{"compound": "m-HfO2", "system": "lanthanum-niobium pair (LaHf–NbHf), q = +2, S = 1, approximate C1 symmetry", "method": "r2SCAN on HSE06 geometries", "net spin on all the Hf atoms [electrons]": -0.07, "net spin on all the La atoms [electrons]": 0.03, "net spin on all the Nb atoms [electrons]": 0.00, "net spin on all the O atoms [electrons]": 2.04}